HSE run on monoclinic Cu2Sr2Zn [C2/m], Au_Cu center, 1 in 14 finished: substitutional energy = -1.22 eV
SCAN+rVV10 run on InAl3B2P6 [P1], Sn substituting for In, 1 in 4 (remark: doubtful: it includes the strain energy of another functional's geometry) finished: substitutional energy = 1.27 eV
PBEsol+D3(BJ) run on tetragonal Al3Ga2P5 [I-4m2], S_P center (site 1 of 3), 1 in 25 (remark: doubtful: it includes the strain energy of another functional's geometry) finished: substitutional energy = -0.20 eV
MS0 run on HfWSi2C4 [P3m1], In substituting for Si (site 1 of 2), 1 in 8 (remark: doubtful: it includes the strain energy of another functional's geometry) finished: substitutional energy = 2.83 eV
r²SCAN run on alpha-FeMoO4, Co_Fe center (site 1 of 2), 1 in 4 finished: substitutional energy = 0.45 eV
GGA-PBEsol run on omega-phase Ti, Pd_Ti center (11-fold site), 1 in 36 finished: substitutional energy = -0.62 eV
r²SCAN run on orthorhombic Al8Cu2IrRu [C222], Pb_Al center (next to 11 Al, 2 Cu, 1 Ir and 1 Ru), 1 in 24 finished: substitutional energy = 1.44 eV
MS-PBEl run on keatite (SiO2) [P43212], S substituting for O (site 1 of 3), 1 in 24 (remark: doubtful: it includes the strain energy of another functional's geometry) finished: substitutional energy = 3.71 eV